Calculated properties

According to r²SCAN, Y₂GeNbN₅ (Cmc2₁) has a mean Bader basin volume (Y) of 12.3 Å³, a mean Bader basin volume (Ge) of 8.4 Å³, a mean Bader basin volume (Nb) of 10.0 Å³ and a mean Bader basin volume (N) of 13.2 Å³.